Calculated properties

one-shot HSE06 on r2SCAN+rVV10 orbitals and geometries run on a free-standing (201) film of 7 cation layers cut from antipolar orthorhombic (Pbca) HfO2, indexed on a 10.0 × 5.2 × 5.0 Å cell, bare (remark: this method missed its lab check; the k-mesh can miss a band edge) finished: ionization energy from the bulk VBM averaged over both surfaces = 7.27 eV